First-principles data

| formula | space group | system | method | remark | result |
|---|---|---|---|---|---|
| shorted MIM capacitor with a wurtzite Al₀.₇₅Y₀.₂₅N(0001) dielectric and W(110) electrodes | - | 8 cation planes thick, ordered alloy with zigzag chains of the minority cation, bcc W strained to the film, single domain | r²SCAN+rVV10 | not checked against measurements | min. principal electrode strain for lattice matching to the film (tensile > 0) -5.4 %; max. principal electrode strain for lattice matching to the film (tensile > 0) 1.9 % |
| V adatom on free-standing O-doped 1H-MoSe₂ monolayer (one upper-face Se replaced by O) | - | - | rev-vdW-DF2 on r²SCAN+rVV10 geometries | the same calculation in r2SCAN+rVV10 missed its lab check | energy at the top of the pass-through barrier, relative to the atom far from the sheet -1.12 eV; relative energy of the pass-through transition state (zero: adatom on pristine sheet) 1.04 eV |
| low-density a-InGaZnO₄ model with ρ = 5.24 g·cm⁻³ | - | O atom (of a hydroxyl; neighbours Zn at 1.97 Å (which has 4 O), In at 2.12 Å (4 O), In at 2.49 Å (6 O); H at 0.975 Å; 0.97 Å from the defect) at interstitial H (charge +1; as a hydroxyl; nearest metals Zn at 2.4 Å, In at 2.6 Å, In at 2.9 Å, In at 3.1 Å and Ga at 3.2 Å) | r²SCAN with half a core hole | such values missed their lab check; a learned potential made the glass | O K-edge NEXAFS onset shift referenced to the same atom without the defect 2.70 eV; O K-edge XAS spectral centroid relative to that of the same atom in the absence of the defect 1.28 eV |
| gaseous La(OAc)3 | - | name: tris(acetato)lanthanum | ωB97M-V//ωB97X-D3(BJ) | not checked against measurements | vertical ionization energy 10.51 eV; adiabatic ionisation energy to the rearranged cation 9.41 eV |
| h-boron nitride | - | (Hᵢ + B_{N}) complex, at the measured lattice, charge +1, atom: B with 1 H at 1.29 Å, 2 N at 1.40 Å and 1 B at 1.84 Å, bonded to the defect's own B | r²SCAN ΔSCF | such values missed their lab check, which had only other elements | initial-state contribution to the B 1s core-level shift relative to the perfect crystal 2.09 eV |
| Ru₂Al₃ | I4/mmm | Fe_{Ru}, element-rich limits at μi = μi(pure element) or where a vacancy formation energy reaches zero, other compounds neglected | PBEsol on r²SCAN geometries | not checked against measurements | dissolution energy of Fe from bulk Fe (Ru-rich) 1.20 eV; dissolution energy of Fe from bulk Fe (Al-rich) -0.47 eV |
| interstitial N near the interface of SiO2 on Si3N4 | - | 1.1 Å into the amorphous SiO2 from interface 2, bonded to 1 N + 1 Si at charge +1, bonded to 3 Si at charge -3 | HSE06 hybrid DFT | one site in one model; the defect moves or rebonds away from this site; this method missed its lab check | a_iso (17O, atom with the most spin, q = -2) -112.4 MHz |
| SiCl₄ + SiHCl → SiHCl₂SiCl₃ (insertion, gas phase) | - | - | ωB97X-D3(BJ) | - | d(Si–Cl) of the broken bond in the product 3.51 Å; Si–Cl Mayer bond order in the product (broken bond) 0.03; Si-Si distance (new bond in the product) 2.31 Å; Si-Si Mayer bond order (new bond in the product) 0.90; Si-Cl distance in the product (new bond) 2.04 Å; MBO of the newly formed Si–Cl bond in the product 1.19 |
| iridium oxide | P4₂/mnm | Sb_{Ir}, element-rich limits at μi = μi(pure element) or where a vacancy formation energy reaches zero, other compounds neglected | PBEsol on r²SCAN geometries | not checked against measurements | dissolution energy of Sb from bulk Sb (Ir-rich) -1.04 eV; dissolution energy of Sb from bulk Sb (O-rich) -3.69 eV |
| reaction CH₃NH* → CH₂NH* + H* on Al-terminated D023-ZrAl₃(110) | - | - | harmonic transition-state theory on rev-vdW-DF2 | this method missed its lab check on barriers | 200 °C forward rate constant, log10(k/s⁻¹) -7.2; 300 °C forward rate constant, log10(k/s⁻¹) -3.7; 400 °C forward rate constant, log10(k/s⁻¹) -1.3; log10 of the reverse reaction rate per site in s⁻¹ at unit coverages and 300 °C 3.6 |
| quartz (silica) | P3₂21 | P_{O}, at the chemical-potential limit giving the lowest formation energy, Δμ(P) = -0.11 eV, Δμ(O) = -4.41 eV (elemental references) | r²SCAN with HSE06 band edges | not converged with the cell's size; an unsure finite-size correction; not checked against measurements | formation energy in the +4 charge state with the Fermi level at the valence band maximum -3.27 eV |
| rhombohedral perovskite LAO | - | (V_{O} + Ca_{La}) complex, energetically preferred configuration in each charge state | DD-r²SCAN | rough, as the host's stress is far from linear; not checked against measurements | Ω_rel at q = 0 -3.2 Å³ |
| gas-phase dissociation SbH2(NEt2)⁻ → SbH2 + NEt2⁻ | - | - | ωB97M-V//ωB97X-D3(BJ) | not checked against measurements; the ion is at best metastable | 0 K dissociation energy 1.06 eV |
| a single Ag adatom at an A step (with a square microfacet) of Rh(111) | - | - | transition-state theory on r²SCAN+rVV10 with PBEsol's prefactor | this method missed its lab check on barriers; the slab's magnetism may be an artefact | edge-diffusion jump rate per path along the base of the step at 25 °C 3.1e+07 s⁻¹; edge-diffusion jump rate per path along the base of the step at 100 °C 3.1e+08 s⁻¹; edge-diffusion jump rate per path along the base of the step at 250 °C 4.2e+09 s⁻¹; edge-diffusion jump rate per path along the base of the step at 400 °C 1.8e+10 s⁻¹ |
| amorphous In-Zn oxide (In:Zn = 1:3) | - | O atom (bonded to 4 Zn; 3.02 Å from the defect) at an O vacancy (charge 0; the missing O was bonded to 2 In and 1 Zn; nearest metals In at 2.0 Å, In at 2.1 Å, Zn at 2.6 Å, Zn at 2.8 Å and Zn at 3.4 Å) | HSE06 on r²SCAN geometries | such values missed their lab check; a learned potential made the glass; it may ionize in a larger cell; the sign means little, as η is near 1 | ¹⁷O quadrupolar coupling constant C_Q 1.94 MHz |
| an extra B atom in amorphous Ti47N33O20 | - | relaxed from the largest voids, mean over sites | r2SCAN meta-GGA | not checked against measurements; a learned potential made the glass | E_sol (ref. bulk B) 0.82 eV |
| H-terminated Si(100)-(2×1) with one H per dimer atom | - | reaction Si-H* + InMe2(dmp) → Si-InMe(dmp)* + CH4 (ligand exchange on a hydrogen-ended surface; dmp = 3-dimethylaminopropyl), 1.18 nm² supercell | r²SCAN+rVV10 | - | ΔZPE‡ relative to the adsorbed pre-reaction complex -0.04 eV; vibrational zero-point contribution to the saddle-point energy relative to the reactants at infinite separation -0.04 eV; ΔZPE_ads (pre-reaction state) 0.00 eV; change in zero-point energy from isolated reactants to isolated products 0.07 eV |
| transition state for conversion of Ta(NH₂)Br₄ and NH₃ into Ta(NH₂)₂Br₃ and HBr by homogeneous vapor-phase protonolysis | - | singlet channel, step 1 out of 2 | ωB97X-D3(BJ) | - | Ta-Br bond length (bond that breaks during the reaction) 3.75 Å; Ta-Br Mayer bond order (bond broken by the reaction) 0.19; H-N bond length (bond that breaks during the reaction) 1.05 Å; H-N Mayer bond order (bond broken by the reaction) 0.85; d(Ta–N) for the bond formed by the reaction 2.25 Å; MBO of the Ta–N bond that forms in the reaction 0.57 |
| zincblende indium phosphide | - | (Se_{P} + P_{In}) complex, charge +1, C3v symmetry, atom: the defect's P, with 3 P as neighbours | r2SCAN meta-GGA | - | largest eigenvalue of the on-site force-constant matrix (all other atoms held fixed) 9.99 eV/Å²; intermediate principal value of the onsite force-constant tensor Φii (all other atoms clamped) 9.99 eV/Å²; on-site force constant along the softest direction (all other atoms fixed) 7.56 eV/Å² |
| •Ga≡N3 defect near the interface of SiO₂ on polar-face GaN | - | 0.7 Å into the GaN from interface 1, the Ga face, (0001), of GaN against SiO2, total charge 0, reaction: among the atoms of Ga-H + H′2, a step that breaks Ga-O, Ga-H and H-H and forms Ga-H and H-H | HSE06 hybrid DFT | one path at one site in one model; the products have a lower arrangement; not checked against measurements | relative energy of the final state (zero = neutral passivated site alone + H₂ gas) 0.63 eV |
| amorphous Ga-Zn-O with Ga:Zn = 1:1 | - | O atom (of a hydroxyl; neighbours Ga at 1.93 Å (which has 5 O), Zn at 2.04 Å (5 O); H at 0.984 Å; 0.98 Å from the defect) at interstitial H (charge -1; as a hydroxyl; nearest metals Zn at 2.6 Å, Ga at 2.6 Å, Zn at 2.7 Å, Zn at 2.8 Å and Ga at 2.9 Å) | HSE06 ΔSCF on r²SCAN geometries | a learned potential made the glass; metals trap two of the electrons; without the cell's charged background, about 0.2 eV higher per unit of positive charge | O 1s binding energy relative to the average for oxygen in the defect-free film 0.11 eV |
| gas-phase reaction IrCl3 + H2 → IrHCl2 + HCl | - | - | transition-state theory on CCSD(T)//ωB97M-V | not checked against measurements; the program warned about an electronic state; oxidative addition wasn't searched | log10(k′/s⁻¹), with k′ the pseudo-first-order rate constant at 100 Pa co-reactant and 200 °C 0.3; log10(k′/s⁻¹), with k′ the pseudo-first-order rate constant at 100 Pa co-reactant and 300 °C 1.1; log10(k′/s⁻¹), with k′ the pseudo-first-order rate constant at 100 Pa co-reactant and 400 °C 1.7 |
| shorted metal/Zn₀.₆₇Mg₀.₃₃O/metal structure ((0001)-oriented wurtzite film, Ru(0001) electrodes) | - | 8 cation planes thick, ordered alloy with zigzag chains of the rarer cation, hcp Ru strained to fit the film, abrupt single-domain model, at the interface that the polarization points away from | r²SCAN+rVV10 | not checked against measurements | height of the first electrode layer above the film's outermost cations 2.73 Å; buckling of the interfacial electrode plane 0.16 Å; Q_Bader/A of the electrode's nearer half 2.72 e/nm²; mean Bader charge on the outermost oxygen atoms of the film -1.30 e; maximum height of the film's O atoms above its outermost cation plane 0.75 Å |
| polar o-HfO₂ (Pca21) with 12.5% La on the cation sublattice, 3.12% compensating vacancies on the O sublattice and sequential dopant filling of neighboring cation planes normal to the a axis | - | uniform P → −P switching, polar ↔ spacer layer conversion, unstressed Hf₂₈La₄O₆₂ cell | GGA-PBEsol | the same calculation in r2SCAN+rVV10 missed its lab check; real films switch at far lower fields | Ec (intrinsic, max. path slope, forward) 10.0 MV/cm; intrinsic coercive field from the maximum slope of the switching path, backward 7.1 MV/cm |